{"formula": "B2 TlLi", "case": "(110) facet, d_slab = 16.9 Å", "xc": "r²SCAN+SOC", "remark": "doubtful", "surface energy [J/m^2]": 0.46}
{"formula": "ordered Ge0.125Si0.875", "sg": "C2/m, No. 12", "case": "neutral vacant silicon site (site 4 of 7), 48-atom cell, Ge-rich growth conditions", "xc": "r²SCAN", "remark": "doubtful: it includes the strain energy of another functional's geometry", "ΔEf [eV]": 4.06}
{"formula": "CaCuAs", "sg": "P-6m2", "case": "neutral O interstitial, 24-atom cell, from the pure elements", "xc": "DFT-LDA", "remark": "doubtful: it includes the strain energy of another functional's geometry", "ΔEf [eV]": -3.32}
{"formula": "manganese platinum oxide (MnPt3O8)", "case": "chromium replacing platinum in a sheet, sublattice concentration 1/9", "xc": "HSE", "remark": "doubtful", "calculated max. energy gap near EF [eV]": 1.499}
{"formula": "Pt-Ni-Zn compound Pt2NiZn", "sg": "I4/mmm, No. 139", "xc": "DFT-LDA", "net spin moment [μB per atom]": 0.23}
{"formula": "MgHgZnS3", "sg": "Imm2", "xc": "PET-OMat-S+D3(BJ) (machine-learned potential)", "minimum optical phonon frequency ω_min at the Γ point (imaginary modes negative) [cm^-1]": 35.85}
{"formula": "Ti-Nb-Mo compound TiNb3Mo4", "sg": "Pmmm, No. 47", "case": "tantalum replacing niobium (site 1 of 2), sublattice concentration 1/12", "xc": "MS-PBEl", "density of states within about 0.4 eV of the Fermi energy [states/eV per atom]": 0.954}
{"formula": "barium iron niobium oxide (Ba2FeNbO6)", "sg": "Fm-3m, No. 225", "case": "tin replacing niobium, sublattice concentration 1/4", "xc": "HSE", "remark": "not the ground state", "calculated max. energy gap near EF [eV]": 1.952, "calculated gap between the highest occupied and lowest unoccupied levels [eV]": 0.000, "total spin moment per cell [Bohr magnetons]": 19, "highest spin moment of any atom [Bohr magnetons]": 4.232}
{"formula": "barium thorium silver selenide (Ba2ThAg2Se5)", "sg": "C2/m, No. 12", "case": "(100) facet, d_slab = 6.3 Å", "xc": "GGA-PBEsol", "ionisation energy [eV]": 3.74}
{"formula": "Co-Ni-Cu compound CoNi5Cu10", "sg": "Cmmm, No. 65", "xc": "PET-OMat-S (machine-learned potential)", "modulus of rigidity (Hill average) [GPa]": 62.51, "Young's modulus (Voigt–Reuss–Hill average) [GPa]": 166.5, "highest Γ-point phonon frequency of the simulation cell [cm^-1]": 272.1, "ΔH_mix relative to Ni3Cu5 (Fmmm) and Co3Cu5 (Fmmm) [meV per atom]": 10.47, "Poisson's ratio (Voigt–Reuss–Hill average)": 0.332, "longitudinal sound speed in the polycrystalline material [km s⁻¹]": 5.247}
{"formula": "ZrPd5Ga", "sg": "P4/mmm", "case": "neutral Pd vacancy (12-fold site), 28-atom cell, from the pure elements", "xc": "revTPSS", "remark": "doubtful: it includes the strain energy of another functional's geometry", "ΔEf [eV]": 2.58}
{"formula": "MnNi5", "sg": "Cmmm", "xc": "DFT-LDA", "density of states within about 0.2 eV of the Fermi energy [states/eV per atom]": 1.340, "electron spin polarization in an energy window around EF [%]": -12.31, "highest spin moment of any atom [Bohr magnetons]": 2.808}
{"formula": "Co-Ni compound Co4Ni", "sg": "Immm, No. 71", "case": "(001) facet, d_slab = 12.2 Å", "xc": "r²SCAN", "remark": "doubtful: it includes the strain energy of another functional's geometry", "surface energy [J/m^2]": 2.69}
{"formula": "Hf-Pt-Pd compound HfPtPd2", "sg": "Cmcm, No. 63", "case": "neutral platinum antisite on the hafnium site, supercell size: 32 atoms", "xc": "r²SCAN", "average nearest-neighbor outward relaxation at the defect site [Å]": -0.007, "maximum change in position of a host atom [Å]": 0.050}
{"formula": "calcium magnesium tantalum nitride (CaMgTaN3)", "sg": "P21/m, No. 11", "case": "neutral vacant nitrogen site (next to 3 Ca and 3 Ta), supercell size: 24 atoms", "xc": "r²SCAN", "average nearest-neighbor outward relaxation at the defect site [Å]": 0.038, "maximum change in position of a host atom [Å]": 0.083}
{"formula": "KHSe3", "sg": "P-1, No. 2", "xc": "HSEsol", "calculated electronic band gap [eV]": 1.47}